1. Y3Sc3In2N8 (space group Pm), Pb_In (site 1 of 2), 1 in 4: vdW-DF3-opt1 substitutional energy 2.0 eV
2. Ga5AlP4As2 (space group Pm), N_P (site 1 of 4), 1 in 8: r2SCAN substitutional energy 1.4 eV
3. In2Ti2O7 (space group C2/m), S_O (2-fold site), 1 in 21: SOGGA11 (remark: doubtful: it includes the strain energy of another functional's geometry) substitutional energy 3.4 eV
4. Ni2AuInSb (space group P3m1), Sn_Sb, 1 in 6: MACE-MPA-0 (machine-learned potential) substitutional energy -0.2 eV
5. Ge5Si (space group P31m), C_Si, 1 in 6: optPBE-vdW substitutional energy 1.8 eV
6. MgZn5SSe5 (space group Cm), Ga_Zn (site 1 of 5), 1 in 15: PBEsol (remark: doubtful) substitutional energy 1.3 eV
7. BeCN2 (space group I-4m2), Ge substituting for C, 1 in 9: r2SCAN substitutional energy 4.1 eV
8. TaMo3Se8 (space group Pmm2), S_Se (site 3 of 4), 1 in 16: rVV10 substitutional energy -0.5 eV
9. IrRhCoAl3 (space group P4mm), Ag substituting for Ir, 1 in 4: HSE06 (remark: doubtful) substitutional energy 2.6 eV
10. In2Si2O7 (space group C2/m), Zr_In, 1 in 8: MS0 (remark: doubtful: it includes the strain energy of another functional's geometry) substitutional energy -3.5 eV
11. Hf2CrSi2 (space group P4/mbm), Cu_Cr, 1 in 6: HSE06 substitutional energy -0.9 eV
12. ordered ZrIn0.5Al0.5 (space group I4/mmm), Cd_Al, 1 in 8: HSE06 substitutional energy 0.6 eV
13. Ti4MnCu (space group P4/mmm), Hf_Ti (13-fold site), 1 in 16: HSE06 substitutional energy 0.4 eV
14. GeSe2 (space group I-42d), Sc_Ge, 1 in 10: LDA (remark: doubtful: it includes the strain energy of another functional's geometry) substitutional energy -1.6 eV
15. InGa4AlSb6 (space group Pm), Ge_Al, 1 in 4: PET-OMat-S (machine-learned potential) substitutional energy 0.8 eV
16. Hf2Sn2S5Se3 (space group P3m1), In substituting for Sn (next to 3 S and 3 Se), 1 in 6: MACE-MPA-0+D3(BJ) (machine-learned potential) substitutional energy 0.3 eV
17. SnGeSe4, Sb substituting for Sn in a sheet, 1 in 4: LDA (remark: doubtful: it includes the strain energy of another functional's geometry) substitutional energy 0.5 eV
18. alpha-PbO2-type SnO2, Li_Sn, 1 in 16: LDA (remark: doubtful: it includes the strain energy of another functional's geometry) substitutional energy 7.2 eV
19. CsIF6 (space group R-3), S_F, 1 in 18: HSE06 (remark: doubtful: it includes the strain energy of another functional's geometry) substitutional energy 4.0 eV
20. Y5ZrN6 (space group C2/m), B_N (site 1 of 2), 1 in 18: r2SCAN+D3(BJ) substitutional energy 4.9 eV
21. RbScTl2I6 (space group R3), Pb_Tl (site 1 of 2), 1 in 6: LDA (remark: doubtful: it includes the strain energy of another functional's geometry) substitutional energy 1.0 eV
22. AlN, Au_Al, 1 in 36: SOGGA (remark: doubtful: it includes the strain energy of another functional's geometry) substitutional energy 7.9 eV
23. c-Zr3N4 (space group I-43d), Y_Zr, 1 in 12: TM (remark: doubtful: it includes the strain energy of another functional's geometry) substitutional energy 1.4 eV
24. Sr2FeAuO6 (space group R-3), Ca substituting for Sr, 1 in 6: r2SCAN+rVV10 (remark: not the ground state) substitutional energy 0.2 eV